OsCa$_{2}$NaO$_{6}$ in #14
functional: r2SCAN meta-GGA
mean Bader basin volume V$_{Bader}$ of Na: 7.4 Å^3
mean Bader basin volume V$_{Bader}$ of Ca: 11.8 Å^3
mean Bader basin volume V$_{Bader}$ of Os: 9.2 Å^3
mean Bader basin volume V$_{Bader}$ of O: 14.0 Å^3

ZnAuBa in #194
functional: r2SCAN meta-GGA
number of electrons in occupied 5p states per Ba atom: 6.0
normalized first moment of the occupied Ba 5p projected density of states about E$_{F}$: -14.00 eV
number of electrons in occupied 5d states per Au atom: 9.8
normalized first moment of the occupied Au 5d projected density of states about E$_{F}$: -4.68 eV
number of electrons in occupied 3d states per Zn atom: 10
normalized first moment of the occupied Zn 3d projected density of states about E$_{F}$: -7.57 eV

V2Ir2GeSi in Pm
functional: r2SCAN meta-GGA
ΔH$_{f}$: -0.65 eV/atom

Rh$_{3}$MgSr$_{3}$ in #63
functional: r2SCAN meta-GGA
mean atoms-in-molecules (AIM) charge on Sr: 1.25 e
mean atoms-in-molecules (AIM) charge on Mg: 1.30 e
mean atoms-in-molecules (AIM) charge on Rh: -1.68 e

Sr$_{6}$BP$_{5}$O$_{20}$ in #120
functional: r2SCAN meta-GGA
number of electrons in occupied 2p states per B atom: 1.1
B 2p-band center vs. VBM (occupied states): -7.13 eV
number of electrons in occupied 3p states per P atom: 1.1
P 3p-band center vs. VBM (occupied states): -4.61 eV
number of electrons in occupied 2p states per O atom: 5.1
O 2p-band center vs. VBM (occupied states): -2.50 eV

Sc5PTe5 in C2/m
functional: r2SCAN+rVV10
remark: metallic, and in good metals electrons carry most of the heat
Pugh's ductility index (B/G): 1.51
longitudinal speed of sound: 4.72 km s⁻¹
shear wave velocity: 2.80 km s⁻¹
mean sound speed: 3.10 km s⁻¹
Debye characteristic temperature: 313 K
amorphous limit of the lattice thermal conductivity: 0.66 W/m·K

PaTh$_{3}$Ce$_{2}$P$_{6}$ in #12
functional: r2SCAN meta-GGA
net spin moment: 0.00 μB/atom

HfAgTmS$_{4}$ in #74
functional: r2SCAN shifted to the HSE06 gap
remark: 4f levels left out
calculated E$_{onset}$ − E$_{g}$: 0.27 eV
lowest photon energy with direct absorption coefficient α$_{dir}$ ≥ 10 μm⁻¹: 3.30 eV
absorption coefficient at 589 nm from direct transitions: 2.2 per μm
photovoltaic efficiency limit of a 0.5 μm film from direct optical transitions: 20.5 %

double perovskite InNaRb$_{2}$F$_{6}$
functional: r2SCAN meta-GGA
conduction-band density-of-states effective mass: 0.58 mₑ
conduction-band effective DOS at 300 K: 1.1e+19 per cm³
spacing of the two lowest CBs: 3.68 eV
hole mass: 10 mₑ
valence-band density-of-states effective mass: 37 mₑ
effective density of states for holes at T = 300 K: 5.7e+21 per cm³

Ag$_{6}$TeO$_{8}$ in #148
functional: r2SCAN meta-GGA
distance to the convex hull: 42 meV atom⁻¹
E$_{coh}$: 3.19 eV/atom
theoretical density: 7.20 g/cc
SOC-corrected formation energy: -0.372 eV/atom

Sn$_{2}$CaF$_{11}$ in #72
functional: r2SCAN meta-GGA
distance to the convex hull: 64 meV atom⁻¹
E$_{coh}$: 4.08 eV/atom
theoretical density: 3.56 g/cc
SOC-corrected formation energy: -2.770 eV/atom

NbZr$_{2}$S$_{6}$ in #12
functional: r2SCAN+rVV10
abs(C$_{Q}$) for Nb: 44.5 MHz
highest nuclear quadrupole resonance frequency of niobium: 6.90 MHz